Calculated properties

orthorhombic Ta₂NbWCo₂ (space group Fmm2) was studied in r2SCAN, where its lattice parameter a equals 4.912 Å, its cell parameter along the b axis equals 8.617 Å, its lattice parameter c equals 8.486 Å, its crystal density equals 13.99 g/cc, its ⟨dNN⟩ equals 2.539 Å and its average bond length from W to its 15 closest atoms equals 2.949 Å.
An Ag substitutional on Ca in orthorhombic CaZnO₂ (space group Pnma) (site fraction 1/8) was studied in r2SCAN, where its lattice parameter a equals 5.594 Å, its cell parameter along the b axis equals 3.180 Å, its lattice parameter c equals 10.67 Å, its average bond length at the dopant site (7 nearest neighbors) equals 2.485 Å and its change in average atomic volume equals -0.152 %.